DFT results

| crystal | space group | case | theory | remark | result |
|---|---|---|---|---|---|
| amorphous InGaZnO4 | - | In atom (neighbours O at 2.07, 2.12, 2.15 and 2.28 Å; H at 1.89 Å; nearest metal Ga at 3.14 Å; 1.89 Å from the defect) at interstitial H (charge -1; as H on metal; nearest metals In at 1.9 Å, In at 2.0 Å, Ga at 3.2 Å, Ga at 3.3 Å and Ga at 3.4 Å) | HSE06 ΔSCF on r2SCAN geometries | not checked against measurements; a learned potential made the glass; usually not the lowest form at this charge; includes a lasting rearrangement of the glass; without the cell's charged background, about 0.2 eV higher per unit of positive charge | ΔBE(In 3d) relative to the In mean in the defect-free film 0.24 eV |
| the reaction C2H2* → CHC* + H* on Al/Ni-terminated NiAl(110) precovered with 3.2 I per nm² | - | 0.94 nm² cell | harmonic transition-state theory on optB88-vdW//rev-vdW-DF2 | the same calculation in rev-vdW-DF2 missed its lab check on clean surfaces' barriers; the barrier may be too high, as the path starts above the reactants' lowest state | 200 °C forward rate constant, log10(k/s⁻¹) -1.8; 300 °C forward rate constant, log10(k/s⁻¹) 0.9; 400 °C forward rate constant, log10(k/s⁻¹) 2.8; common logarithm of the rate constant of the back reaction in s⁻¹ per site, at 300 °C and unit coverages 4.6 |
| cubic dysprosium sesquioxide | Ia-3 | Cu_{i} defect | DD-RSH-CAM | a lower state may be missing; the carriers may be the host's own; a charge may not be stable; a further charge may be stable; this method missed its lab check | lowest stable charge state -1 e |
| an isolated pair of neutral Br and Pd atoms | - | lowest electronic state found, relative to the separate atoms | scalar-relativistic LDA | not checked against measurements | pair potential V(r) at r = 0.3 Å 9791.4 eV; pair potential V(r) at r = 0.35 Å 6576.9 eV; pair potential V(r) at r = 0.4 Å 4648.3 eV; pair potential V(r) at r = 0.45 Å 3302.9 eV; pair potential V(r) at r = 0.5 Å 2351.9 eV; pair potential V(r) at r = 0.6 Å 1289.5 eV |